## gas-phase dissociative electron attachment e⁻ + RhCp(CO)(NMe3) → Rh(CO)(NMe3) + Cp⁻
r²SCAN-D4//ωB97X-D3(BJ) results
remark: not checked against measurements
0 K thermochemical threshold energy: 1.32 eV

## gas-phase dissociative ionization e⁻ + AlMe2(StBu) → AlMe(StBu) + CH3⁺ + 2 e⁻
ωB97M-V//ωB97X-D3(BJ) results
remark: not checked against measurements
0 K thermochemical threshold energy: 13.32 eV

## loss of Cl⁻ from IrFCl on gas-phase electron attachment to leave neutral IrF
CCSD(T)//ωB97X-D3(BJ) results
remark: not checked against measurements; includes a large, rough spin-orbit shift
0 K thermochemical threshold energy: 0.59 eV

## gas-phase electron-impact dissociative ionization e + Re(OH)4 → Re(OH)3⁺ + OH + 2e
ωB97M-V//ωB97X-D3(BJ) results
remark: not checked against measurements; a ground state's spin is unsure
0 K thermochemical threshold energy: 10.95 eV

## gas-phase electron–PtI2 collision process yielding the PtI⁺ fragment ion, a neutral I atom and 2 free electrons
PBE0-D3(BJ)//ωB97X-D3(BJ) results
remark: not checked against measurements; includes a large, rough spin-orbit shift
0 K thermochemical threshold energy: 11.42 eV

## gas-phase ion-pair formation e⁻ + BCl(OtBu) → B(OtBu)⁺ (as loosely held pieces) + Cl⁻ + e⁻
B2GP-PLYP-D3(BJ)//ωB97X-D3(BJ) results
remark: not checked against measurements
0 K thermochemical threshold energy: 7.65 eV

## the gas-phase dissociative ionization e⁻ + SnF2(NH2) → SnF2⁺ + NH2 + 2 e⁻
r²SCAN-D4//ωB97X-D3(BJ) results
remark: not checked against measurements
0 K thermochemical threshold energy: 12.01 eV

## gas-phase dissociative ionization e⁻ + SiMe(NH2)3 → SiMe(NH2)2 + NH2⁺ + 2 e⁻
r²SCAN-D4//ωB97X-D3(BJ) results
remark: not checked against measurements
0 K thermochemical threshold energy: 15.54 eV

## gas-phase ion-pair formation e⁻ + Si(NSi2H6) → Si⁻ + NSi2H6⁺ (rearranged) + e⁻
PBE0-D3(BJ)//ωB97X-D3(BJ) results
remark: not checked against measurements
0 K thermochemical threshold energy: 8.86 eV

## gas-phase reaction e + SnCl3(NC4H8) → SnCl3 + NC4H8⁺ + 2e with rearrangement of the cation, ligand: pyrrolidino
r²SCAN-D4//ωB97X-D3(BJ) results
remark: not checked against measurements
0 K thermochemical threshold energy: 7.54 eV

## gas-phase electron–OsF2 collision process yielding the OsF⁺ fragment ion, a neutral F atom and 2 free electrons
CCSD(T)//ωB97X-D3(BJ) results
remark: not checked against measurements
0 K thermochemical threshold energy: 14.08 eV

## the gas-phase dissociative electron attachment e⁻ + Se(NMe2)(OH) → Se(OH)⁻ + NMe2
r²SCAN-D4//ωB97X-D3(BJ) results
remark: not checked against measurements
0 K thermochemical threshold energy: 0.39 eV

## ion-pair production in the gas phase (e + TeHI → TeI⁺ + H⁻ + e)
r²SCAN-D4//ωB97X-D3(BJ) results
remark: not checked against measurements
0 K thermochemical threshold energy: 10.08 eV

## gas-phase dissociative ionization e⁻ + HfMeF2 → HfF2 + CH3⁺ + 2 e⁻
CCSD(T)//ωB97X-D3(BJ) results
remark: not checked against measurements; the spin-orbit correction may lower a closed shell slightly too much
0 K thermochemical threshold energy: 12.62 eV

## gas-phase electron–RhCl(OH) collision process yielding the Rh(OH)⁺ fragment ion, a neutral Cl atom and 2 free electrons
PBE0-D3(BJ)//ωB97X-D3(BJ) results
remark: not checked against measurements; a ground state's spin is unsure
0 K thermochemical threshold energy: 11.86 eV

## the gas-phase dissociative ionization e⁻ + AlH2(tBu) → AlH2 + tBu⁺ + 2 e⁻
r²SCAN-D4//ωB97X-D3(BJ) results
remark: not checked against measurements
0 K thermochemical threshold energy: 9.32 eV

## process NiOCl(g) + e⁻ → NiCl(g) + O⁺(g) + 2e⁻
ωB97M-V//ωB97X-D3(BJ) results
remark: not checked against measurements; an electronic state is unsure
0 K thermochemical threshold energy: 17.02 eV

## gas-phase dissociative ionization e⁻ + Ti(NMe2)4 → Ti(NMe2)3 + NMe2⁺ + 2 e⁻
ωB97M-V//ωB97X-D3(BJ) results
remark: not checked against measurements; a ground state's spin is unsure; the ion is taken intact, though it has a lower isomer
0 K thermochemical threshold energy: 12.07 eV

## loss of F⁻ from SiF(OH)2 on gas-phase electron attachment to leave neutral Si(OH)2
r²SCAN-D4//ωB97X-D3(BJ) results
remark: not checked against measurements
0 K thermochemical threshold energy: 1.53 eV

## gas-phase ion-pair formation e⁻ + Sn(tBu) → Sn⁻ + tBu⁺ + e⁻
CCSD(T)//ωB97X-D3(BJ) results
remark: not checked against measurements
0 K thermochemical threshold energy: 7.40 eV

## F-loss channel forming IrF3⁻ in DEA to gaseous IrF4
B2GP-PLYP-D3(BJ)//ωB97X-D3(BJ) results
remark: not checked against measurements; a ground state's spin is unsure
0 K thermochemical threshold energy: 0.85 eV

## the gas-phase dissociative ionization e⁻ + MoMe(CO)2 → MoMe(CO)⁺ + CO + 2 e⁻
CCSD(T)//ωB97X-D3(BJ) results
remark: not checked against measurements; some of this molecule's thresholds have a large triples correction
0 K thermochemical threshold energy: 8.57 eV

## dissociative ionization of gaseous TaCl5(AsH3) by electron impact to give TaCl5 + AsH3⁺ + 2 e⁻
ωB97M-V//ωB97X-D3(BJ) results
remark: not checked against measurements
0 K thermochemical threshold energy: 10.19 eV

## gas-phase ion-pair formation e⁻ + SiH2(NsBu2) → SiH2⁻ + NsBu2⁺ (rearranged) + e⁻
r²SCAN-D4//ωB97X-D3(BJ) results
remark: not checked against measurements
0 K thermochemical threshold energy: 6.24 eV